* Al replacing Ga, plus added H, near the interface of an amorphous SiO₂ layer on amorphous InGaZnO₄, a-InGaZnO₄ side of interface 1, d = 2.6 Å: r2SCAN meta-GGA (remark: one site in one model; not checked against measurements) E_bind (> 0 if bound) relative to interstitial H 6.0 Å into amorphous InGaZnO₄, E_F at VBM (a-InGaZnO₄) 0.17 eV, E_b(H) referenced to H interstitial 6.0 Å inside a-InGaZnO₄, bound > 0, E_F = midgap of a-InGaZnO₄ 0.17 eV, binding energy (positive if bound) relative to interstitial H 6.0 Å into the amorphous InGaZnO₄, Fermi level at the CBM of amorphous InGaZnO₄ 0.17 eV
* dissociative attachment process e + NiF₂ → F⁻ + NiF in the gas phase: CCSD(T)//ωB97X-D3(BJ) (remark: not checked against measurements) 0 K thermochemical threshold energy 1.88 eV
* Hf in place of one Ir atom 2.2 Å below the Ir(111) surface: r²SCAN+rVV10 on rescaled rev-vdW-DF2 geometries (remark: the same calculation in rev-vdW-DF2 missed its lab check on pure metals) ΔE_sub (Hf from Hf(s), Ir to Ir(s)) -3.44 eV, segregation energy E_seg with respect to the same type of site at a depth of 4.4 Å (negative if this site is favoured) -0.75 eV
* V_O complex with 2 N replacing 2 neighboring O, near the a-Al₂O₃/a-InGaZnO₄ interface, a-InGaZnO₄ side of interface 1, d = 6.4 Å: HSE06 hybrid DFT (remark: one site in one model) net spin moment of the cell at charge 0 0.00 Bohr magnetons
* product-complex minimum on the gas-phase potential energy surface for CH₃CH₂SH + Si(O)(OSiH₃)₃ → CH₃CHSH + Si(OH)(OSiH₃)₃, doublet; second reactant: a molecular model of a non-bridging oxygen, which is an Si-O radical; surface modeled: silica: ωB97X-D3(BJ) relative entropy at 298 K and 1 bar (vs. separated reactants) -188.0 J/(mol K), net Hirshfeld charge on the first reactant moiety 0.28 e, net unpaired spin population on the atoms from the first reactant 0.96
* Si(100)-(2×1), with one Cl on each dimer atom, O atom (bonded to 2 Si of the surface) of reacted H2O2 (split into H2O (with no bond to the surface) and O (on Si)), coverage 0.85 per nm²: r²SCAN ΔSCF on r²SCAN+rVV10 geometries (remark: other products may be lower) E_B(O 1s) (adsorbate-free surface E_vac = 0, calibrated to one experimental line) 537.01 eV
* amorphous HfO2 with 6.7 OH per nm², reaction Hf(NMe2)4 → HfC8H24N4(H)* (in which the surface's O-H bond parts, with what it took from the surface in brackets; Hf(NMe2)4 = tetrakis(dimethylamido)hafnium) at a full inhibitor layer of (diethylamino)trimethylsilane (bound by SiMe3(NEt2) + H* → SiC3H9* + C4H11N; 2.5 per nm²), 1.19 nm² cell: rev-vdW-DF2//r²SCAN+rVV10 (remark: not checked against measurements; one patch of a glass that a learned potential made) ΔE_TS (vs. separated reactants) -0.32 eV, E_TS − E_IS, with the adsorbed state as initial state (IS) 0.40 eV, TS energy on the inhibited surface relative to that on the uninhibited surface, each at its best site 1.55 eV
* CpH adsorbed on Si-terminated NiSi2(111): r²SCAN+rVV10//rev-vdW-DF2 (remark: the same calculation in rev-vdW-DF2 missed its lab check) adsorption energy, with more negative values meaning stronger binding -1.65 eV, ΔE_form (ref. CH₄(g) and H₂(g)) 5.11 eV
* a regular Hf-O bond near the interface of amorphous HfO2 on amorphous Al2O3, 1.3 Å into the amorphous HfO2 from interface 1, total charge 0, reaction: Hf-O + H2 → Hf-H + H-O: HISS + transition-state theory with a kT/h prefactor (remark: one path at one site in one model; the bonds that change differ from those named; not checked against measurements) log10 of the reverse-reaction rate per second with zero-point vibrational energy correction, 125 °C 2.2, log10 of the reverse-reaction rate per second with zero-point vibrational energy correction, 400 °C 6.8
* Ir₇La₂ (R3̄m), relaxed using the r2SCAN functional: PBEsol + Boltzmann transport with a constant mean free path (remark: the same calculation in r2SCAN missed its lab check) apparent carrier conc. n_Hall at 295 K (from magnitude of avg. R_H) 3.17 ×10²² cm⁻³, Hall mobility μ_H at 295 K per nanometer of mean free path 1.24 cm2/V·s
* bulk MgCl₂ crystal (R-3m), etch reaction MgCl2(s) + 2 THF(g) → MgCl2(THF)2(g): HSE06-D3(BJ)//r²SCAN+rVV10 (remark: only r2SCAN+rVV10 has a lab check's verdict) overall reaction energy per atom removed 0.38 eV
* glassy SiO₂ of low density, one NH3 molecule, most stable site in a single supercell, center 2.45 Å from the nearest unperturbed host atom, shortest guest–host distance d(N–Si) = 2.00 Å: PBE0-D3(BJ) on r²SCAN+rVV10 geometries (remark: not checked against measurements; the glass is a bond-switching model) dissolution energy (referenced to the free gas, negative if favorable) -0.98 eV
* a Ge dangling bond (backed by two Si and one Ge) near the interface of SiO2 on relaxed Si0.25Ge0.75(001), 0.9 Å into the Si0.25Ge0.75 from interface 1, total charge +1, reaction: Ge-H + H in a bond of the channel → bare Ge + H2: HSE06 hybrid DFT (remark: one path at one site in one model; this method missed its lab check) E_initial w.r.t. isolated dangling bond (q = 0) + H₂(g) + hole at the Si₀.₂₅Ge₀.₇₅ VB edge -0.29 eV, energy of the transition structure minus the summed energies of a lone neutral dangling bond, a gas-phase H₂ molecule and a hole at the Si₀.₂₅Ge₀.₇₅ VB maximum 0.82 eV, final-state energy minus the summed energies of the lone neutral dangling bond, gas-phase H₂ and a hole at the Si₀.₂₅Ge₀.₇₅ valence band edge 0.38 eV
* a-InGaZnO (In:Ga:Zn = 3:1:2), O atom (bonded to 1 In, 1 Ga and 2 Zn at 1.95 to 2.18 Å), pristine structure from quench run 6: r2SCAN meta-GGA (remark: such values missed their lab check; a learned potential made the glass) C_Q(¹⁷O) 0.75 MHz, asymmetry parameter of the nuclear quadrupole interaction 0.72
* an isolated pair of neutral V and Mn atoms, lowest electronic state found, spin-unrestricted: scalar-relativistic ωB97M-V (remark: unlike r2SCAN's) net number of unpaired spins at a separation of 0.5 Å 0.00
* MgO(100) (clean surface), C atom (bonded to 3 H and Ga; one of 3 alike) of intact adsorbed GaMe3, surface concentration Γ = 0.71 nm⁻²: PBEsol ΔSCF on r²SCAN+rVV10 geometries (remark: its lab check passed, but had no case like this) E_B(C 1s) (adsorbate-free surface E_vac = 0, calibrated to one experimental line) 288.16 eV